Computed values

monoclinic Cd3Al3Sb3SO2 in Cm by HISS => atomic volume 23.7 Å³ per atom
rhombohedral B4AlP3As2 in R3m by DFT-PBEsol => wavenumber of the lowest-lying optical phonon at the Brillouin zone centre (negative if imaginary) 84.85 cm^-1
VCuZn6 in P4/mmm by HISS (remark: without LO-TO splitting) => top zone-centre optical mode 271 cm^-1
orthorhombic ZrInSb2 in Amm2 by DFT (LDA) => atomic volume 23.8 Å³ per atom
GaAl2N3 in C222 by PET-OMAD-S (machine-learned potential) => atomic volume 10.8 Å³ per atom
tetragonal Zn3TiRh4 in P4/mmm, constrained to the Al3TiRh4 lattice by DFT-PBEsol => wavenumber of the lowest-lying optical phonon at the Brillouin zone centre (negative if imaginary) 94.17 cm^-1
tetragonal CaPtGaAl2 in I4mm by DFT-r2SCAN => E_form -0.82 eV atom⁻¹
orthorhombic Y2NiAg in Amm2 by DFT-PBEsol => wavenumber of the lowest-lying optical phonon at the Brillouin zone centre (negative if imaginary) 99.89 cm^-1